Computed values

r2SCAN run on YPtGa3 [I-4m2], Zn_Ga center (5-fold site), 1 in every 15 substituted finished: substitution energy = 0.37 eV
PET-OMat-S (machine-learned potential) run on In2GaAlO6 [P-6m2], Pb_In center, 1 in every 6 substituted finished: substitution energy = 2.43 eV
MACE-MPA-0 (machine-learned potential) run on BN, Sn substituting for B in a sheet, under +1.6% of biaxial strain in its plane, 1 in 16 finished: substitution energy = 3.80 eV
PET-OMat-S+D3(BJ) (machine-learned potential) run on W2SSe3 [P3m1], Bi_S center, 1 in every 4 substituted finished: substitution energy = 2.55 eV